Ru3Co2 (I4/mmm, no. 139), [001] axis strained uniaxially by -2.4%; DFT-PBEsol; mean density of states in a window of roughly ±0.2 eV centred on EF: 1.327 states/eV per atom; near-EF spin polarization: -7.97 %; largest local magnetic moment (spin contribution): 1.212 μ_B; MAE per atom (> 0 for easy axis): -0.062 meV per atom; uniaxial magnetocrystalline anisotropy constant Ku (positive for easy axis): -0.822 MJ/m³; element-resolved orbital moment for the most magnetic element: 0.048 μ_B
manganese(II) telluride (P42/mnm, no. 136); DFT (LDA) (remark: not the ground state); mean density of states in a window of roughly ±0.2 eV centred on EF: 0.411 states/eV per atom; near-EF spin polarization: -59.04 %; largest local magnetic moment (spin contribution): 4.241 μ_B [experiment: MnTe (NiAs type, P63/mmc): ordered moment 5 μB (for Mn)]
Li2MnCl4 (I-42m, no. 121), collinear up-up-down state; DFT-PBEsol; mean distance to the closest neighbouring atom: 2.339 Å
Ag3Ni2F7 (I4/mmm, no. 139), P = 16 GPa; DFT-r2SCAN; a-axis length: 3.781 Å; c lattice constant: 19.09 Å; mass density: 6.988 g cm⁻³; mean distance to the closest neighbouring atom: 2.010 Å; avg. NN distance at the Ni site (6 neighbors): 1.906 Å
Rh2I5Br (Cm); DFT-HSE06; calculated direct band gap: 2.052 eV; harmonic mean of the directional hole effective masses: 1.147 m₀
SbAlCl6 (C2/m); AK13; one-third of the trace of the high-frequency dielectric tensor: 2.428; orientationally averaged refractive index in the long-wavelength limit: 1.558
Ni2Co3RuSi4 (Pmm2, no. 25); PBEsol+DMFT; largest paramagnetic-state d-shell local moment at long times: 0.154 μ_B; instantaneous d-shell moment (maximum over sites): 1.425 μ_B; effective mass enhancement: 1.305
Rb2MoWCl12 (R-3m, no. 166), +4.5% (0001) biaxial strain; DFT-r2SCAN; near-EF spin polarization: 89.39 %; largest local magnetic moment (spin contribution): 1.213 μ_B